First-principles data

TaMnGe4 in C2/m, No. 12, +1.2% uniaxial strain along [010] by DFT (PBEsol) => longest distance from Mn to its first shell of neighbours 2.831 Å, mean transverse strain -0.349 %
Na2PbSiO4 in Pmmm by PBE+D3 => calculated band gap 0.00 eV
Ba2ZrTiO6 in P4/mmm, No. 123 by DFT (PBEsol) (remark: doubtful) => hole mass (harmonic mean over directions) 1.210 m_e
BaSe3 in P-421m, No. 113, +3% uniaxial strain along [100], other dimensions held by DFT (LDA) => energy relative to the unstrained cell 3.698 meV/atom, uniaxial stress, positive in tension 1.767 GPa